Calculated properties

Q: What does r²SCAN give for MnNi6Pt12 (R-3)?
A: The resistivity–mean free path product along the worst axis is 15.6 ×10⁻¹⁶ Ω m² and the transport spin polarization is 51 %.

Q: What does r²SCAN give for Au3InSn (P21/m)?
A: The interband contribution to ε2 at 3 eV is 8.6 and the interband contribution to ε2 at 5 eV is 4.6.

Task: estimate the r²SCAN result for Pd2P (Fm-3m).
Answer: ωp 6.79 eV, square root of the mean-square Fermi velocity 6.58 ×10⁵ m/s and λ × ρ0 7.21 ×10⁻¹⁶ Ω m²

Task: estimate the r²SCAN result for NaYSiS4 (P21).
Answer: formation energy per atom -1.56 eV atom⁻¹

Q: What does r2SCAN+rVV10 give for Ba2MnPd3Sb4 (P-4m2)?
A: The cell volume per atom is 24.5 Å³/atom.

Q: What does r²SCAN give for GdCo9Si4 (I4/mcm)?
A: The closest Co–Co contact distance is 2.25 Å, the nearest-neighbour Co–Si distance is 2.29 Å and the nearest-neighbour Gd–Co distance is 3.11 Å.

Task: estimate the r²SCAN result for Pt2CuZn (I4/mmm).
Answer: shear modulus G 65.1 GPa, Young's modulus 177 GPa, Poisson ratio 0.36, calculated density 15.6 g/cm3, bulk modulus 203 GPa and universal anisotropy factor AU 1.6

Task: estimate the r²SCAN result for La2Ni3PdGa4 (P-4m2).
Answer: La 5d orbital occupancy per atom 2.2, EF-referenced center of mass of the occupied La 5d partial DOS -2.57 eV, La 4f orbital occupancy per atom 0.2, EF-referenced center of mass of the occupied La 4f partial DOS -1.70 eV, Ni 3d orbital occupancy per atom 8.9 and EF-referenced center of mass of the occupied Ni 3d partial DOS -1.76 eV

Q: What does r2SCAN with spin–orbit coupling give for Rb3MnBr7 (P4/mbm)?
A: The MCA constant is -0.086 MJ/m³, the magnetocrystalline energy is -0.20 meV per magnetic atom and the net spin magnetization is 0.10 T.

Q: What does r2SCAN+rVV10 give for K3IrCl7 (Cm)?
A: The formation energy per atom is -1.54 eV atom⁻¹.

Q: What does r²SCAN give for Zr2Sb (P-62m)?
A: The formation energy per atom is -0.70 eV atom⁻¹.

Task: estimate the r²SCAN result for Ni5CoSe8 (F-43m).
Answer: electronic density of states at the Fermi level N(EF) 0.41 per eV per atom